First-principles data

r2SCAN predicts that Ca2Au2Cu3 (space group C2/m) has a density of states within about 0.2 eV of the Fermi energy of 0.297 states/eV per atom.